Simulation summary

| Formula | Case | Functional | Remark | Result |
|---|---|---|---|---|
| SiF2N(CH3)2* → SiFN(CH3)2* + F* on Si-terminated HfSi(210) (b < c < a) | - | r²SCAN+rVV10//rev-vdW-DF2 | not checked against measurements | Δ_rE for separately adsorbed species -0.15 eV |
| the reaction SiH3Cl* → SiH2Cl* + H* on Ni-terminated δ-Ni2Si(100) (axes b < a < c) precovered with 13.4 Si per nm² | 1.05 nm² cell | optB88-vdW//rev-vdW-DF2 | not checked against measurements; the surface itself rearranges | Δ_rE for separately adsorbed species -1.20 eV |
| the reaction SiHI3* → SiI3* + H* on Si-terminated C49-TiSi2(021) (axes a < c < b) | - | rev-vdW-DF2 | not checked against measurements; the surface itself rearranges; an adsorbate has partly split | Δ_rE for separately adsorbed species -1.31 eV |
| CH3OH* → CH3O* + H* on Ir(111) precovered with 7.8 CO/nm² | 1.03 nm² cell | r²SCAN+rVV10//rev-vdW-DF2 | not checked against measurements; the layer rearranges into a higher form than its reference, and a lower one may exist | Δ_rE for separately adsorbed species 0.18 eV |
| hydroxylated (0001) surface of wurtzite-type ZnO, bearing 5.6 bridging OH groups per square nanometre | reaction OH* + H2S → SH* + H2O (surface group's replacement), 1.08 nm² cell | ωB97M-V//r²SCAN+rVV10 | not checked against measurements; other bonds change too; the polar slab has an unscreened field; the product isn't quite the equation's | E_rxn (separated products vs. separated reactants) -0.68 eV; desorption energy E_des (gaseous product) 0.96 eV |
| the reaction MoCp2* → Mo(Cp)* + (Cp)* on Si-terminated hexagonal MoSi2(10-11) | - | optB88-vdW//rev-vdW-DF2 | this method puts whole depositions too far uphill; the surface itself rearranges | Δ_rE for separately adsorbed species -0.01 eV |
| reaction Ta((CH3)3CN)(HN(CH3)2)(NH)* → Ta((CH3)3CN)(NH)* + HN(CH3)2* on N-terminated ε-TaN(10-11) | - | RPBE//rev-vdW-DF2 | this method puts whole depositions too far uphill | Δ_rE for separately adsorbed species -0.02 eV |
| phosphosilicate glass with one P to eight Si (modelled as Si32P4O74) | reaction P-O + HBr → P-Br + H-O of one molecule with one P-O bond, at one 1.58 Å bond picked for a low transition state and for a low product, with the attacked P bonded to 4 O, and the leaving O to 1 P and 1 Si at an angle of 143° to the bond | r²SCAN+rVV10 | this method missed its lab check on reaction energies; the glass is a bond-switching model | energy of the product minus that of the free molecule plus the empty glass -0.13 eV |
| the reaction CH3C(C)CH3* → CH3C(C)CH2* + H* on Al-terminated D023-ZrAl3(110) | - | rev-vdW-DF2 | not checked against measurements | Δ_rE for separately adsorbed species 0.17 eV |
| unpassivated Co(0001) surface | reaction GeH4 → GeH3* + H* (dissociative adsorption), 0.84 nm² cell | r²SCAN+rVV10 | not checked against measurements | energy of the product relative to the separated reactants -1.96 eV |
| Si30B8O72 model of borosilicate glass with four B for every 15 Si | reaction B-O + H2 → B-H + H-O of one molecule with one B-O bond, at one 1.37 Å bond picked for a low transition state, with the attacked B bonded to 3 O, and the leaving O to 1 B and 1 Si at an angle of 124° to the bond | rev-vdW-DF2 on r²SCAN+rVV10 geometries | the same calculation in r2SCAN+rVV10 missed its lab check on reaction energies; the glass is a bond-switching model | energy of the product minus that of the free molecule plus the empty glass 0.71 eV |
| the reaction Ru(EtCp)* + H* → Ru* + EtCpH* on Al/Ru-terminated RuAl(110) | EtCpH: 1-ethylcyclopentadiene | RPBE//rev-vdW-DF2 | this method puts whole depositions too far uphill | Δ_rE for separately adsorbed species 1.72 eV |
| the reaction CHCHNH2* → CHCHNH* + H* on Al-terminated Ni2Al3(10-11) | - | RPBE//rev-vdW-DF2 | not checked against measurements | Δ_rE for separately adsorbed species -0.81 eV |
| surface reaction H2O(ads) + O(ads) → 2 OH(ads) on Rh(100) | - | rev-vdW-DF2 | not checked against measurements | Δ_rE for separately adsorbed species -0.34 eV |
| Al3O3N in non-crystalline form | reaction Al-O + HBr → Al-Br + H-O of one molecule with one Al-O bond, at one 1.76 Å bond picked as typical, with the attacked Al bonded to 2 O and 2 N, and the leaving O to 3 Al at angles of 93° and 137° to the bond | r²SCAN on r²SCAN+rVV10 geometries | the same calculation in r2SCAN+rVV10 missed its lab check on reaction energies; a learned potential made the glass; other bonds change too; the search is unsure in glasses with a metal; the attacked bond doesn't fully break | energy of the product minus that of the free molecule plus the empty glass 3.40 eV |
| the reaction SiClI2* → SiI2* + Cl* on Si/Ti-terminated Ti5Si3(0001) | - | optB88-vdW//rev-vdW-DF2 | not checked against measurements; the program warned about an electronic state | Δ_rE for separately adsorbed species -1.47 eV |
| InGaZnO4 (amorphous, OH coverage 6.9 nm⁻²) | reaction O-H* + O-TaCl4* → (O)2TaCl3* + HCl (later ligand exchange; following O-H* + TaCl5 → O-TaCl4* + HCl; the grafted Ta is bonded to one O and one OH of the surface), 1.16 nm² cell | r²SCAN+rVV10 | not checked against measurements; one patch of a glass that a learned potential made | E(separated products) − E(initial state) 0.95 eV; ΔE to the adsorbed products (before desorption) 0.72 eV; desorption energy of the gaseous byproduct 0.23 eV |
| the reaction Mo((CH3)3CN)2(NH2)* → Mo((CH3)3CN)(NH2)* + (CH3)3CN* on Mo/N-terminated β-Mo2N(001) | - | r²SCAN+rVV10//rev-vdW-DF2 | this method puts whole depositions too far uphill; the program warned about an electronic state | Δ_rE for separately adsorbed species -0.02 eV |
| CH3OH* → CH3O* + H* on Ru(0001) precovered with 2.0 CH2CHCHCH2/nm² | 1.02 nm² cell | rev-vdW-DF2 | not checked against measurements | Δ_rE for separately adsorbed species -0.61 eV |
| β-Si3N4(0001) with respective NH2 and NH surface densities of 6.0 and 6.0 nm⁻² | reaction N-H* + N-Ti(NMe2)3* → (N)2Ti(NMe2)2* + HNMe2 (later ligand exchange; following N-H* + Ti(NMe2)4 → N-Ti(NMe2)3* + HNMe2; the grafted Ti is bonded to one NH of the surface), 1.50 nm² cell | r²SCAN+rVV10 | not checked against measurements; may be largely strain | E(separated products) − E(initial state) 0.67 eV; ΔE to the adsorbed products (before desorption) 0.28 eV; desorption energy of the gaseous byproduct 0.39 eV |
| clean anatase TiO2(001) | etch step (*Cl)2(*O)TiCl2 → the surface without it + TiCl4(g) (TiCl4 leaving; once the site has reacted with 4 HCl), 1.28 nm² cell | HSE06-D3(BJ)//r²SCAN+rVV10 | not checked against measurements; it's only for a move to another site; the surface is metastable, as it has a lower form | reaction energy with the adsorbed products as the final state 1.10 eV |
| clean GaAs(001)-c(4×4)β | reaction GeH4(g) → GeH3* + H* (dissociative adsorption) at the two atoms of one dimer (bare As and bare As), the dimer is the middle one of its block, 1.28 nm² cell | rev-vdW-DF2//r²SCAN+rVV10 | not checked against measurements; other bonds change too | energy of the product relative to the separated reactants 0.60 eV |
| elementary step CH3OH* → CH2OH* + H* on the Si-terminated ZrSi2(021) surface, axes c < a < b | - | optB88-vdW//rev-vdW-DF2 | not checked against measurements | Δ_rE for separately adsorbed species -0.64 eV |
| cyclo[CCHCH(O)CHCH]* → cyclo[CCHCHCHCH]* + O* on Pt(111) | - | optB88-vdW//rev-vdW-DF2 | not checked against measurements | Δ_rE for separately adsorbed species -0.08 eV |
| reaction Cu(hfac)(cod)* → Cu(cod)* + hfac* on Al/Cu-terminated θ-CuAl2(101) | cod: 1,5-cyclooctadiene, hfac: hexafluoroacetylacetonate | r²SCAN+rVV10//rev-vdW-DF2 | this method puts whole depositions too far uphill; the surface itself rearranges | Δ_rE for separately adsorbed species -0.45 eV |
| splitting of surface-bound C2H6 into 2 surface-bound CH3 fragments on silicon-terminated Mo5Si3(110) | - | optB88-vdW//rev-vdW-DF2 | not checked against measurements | Δ_rE for separately adsorbed species -0.18 eV |
| the reaction SiI3N(C(CH3)(NCH3))(CH3)* → Me-amd* + SiI3* on Co/Si-terminated CoSi2(110) | Me-amd: N,N'-dimethylacetamidinate | RPBE//rev-vdW-DF2 | not checked against measurements; a lower, chelated state may have been missed | Δ_rE for separately adsorbed species -2.48 eV |
| porous organosilicate glass (SiCOH) with two methyl groups to three Si (modelled as Si27C18O45H54) | reaction Si-O + H2S → Si-SH + H-O of one molecule with one Si-O bond, at one 1.61 Å bond picked for a low transition state, with the attacked Si bonded to 4 O, and the leaving O to 2 Si at an angle of 146° to the bond | r²SCAN+rVV10 | this method missed its lab check on reaction energies; the glass is a bond-switching model | energy of the product minus that of the free molecule plus the empty glass 0.65 eV |
| CH3NH(a) → CH3(a) + NH(a) at the Al-terminated NiAl(100) surface | - | r²SCAN+rVV10//rev-vdW-DF2 | not checked against measurements | Δ_rE for separately adsorbed species -0.35 eV |
| fluorosilicate glass (SiOF) with 7 atomic percent fluorine (model composition Si36F8O68) | reaction Si-F + H2S → Si-SH + HF of one molecule with one Si-F bond, at one 1.58 Å bond picked as typical, with the attacked Si bonded to F at 1.58, O at 1.61, O at 1.61 and O at 1.61 Å, and the leaving F to 1 Si | r²SCAN on r²SCAN+rVV10 geometries | the same calculation in r2SCAN+rVV10 missed its lab check on reaction energies; the glass is a bond-switching model | reaction energy (relative to the gas-phase molecule and pristine glass, by-product in the gas phase, negative if exothermic) 1.19 eV |
| amorphous SiO2 with one OH group per six Si atoms (Si36O75H6 model) | reaction Si-OH + H2S → Si-SH + H2O of one molecule with one Si-OH bond, lowest found in a search over such bonds | r²SCAN+rVV10 | this method missed its lab check on reaction energies; the glass is a bond-switching model | reaction energy (relative to the gas-phase molecule and pristine glass, by-product in the gas phase, negative if exothermic) 0.53 eV |
| reaction N2* → 2 N* on Si-terminated tetragonal WSi2(112) precovered with 14.5 Si per nm² | 1.24 nm² cell | rev-vdW-DF2 | not checked against measurements; the surface itself rearranges; the layer rearranges into a lower form than its reference; an adsorbed state may be short-lived; the search may have missed a lower arrangement of the layer | Δ_rE for separately adsorbed species -3.13 eV |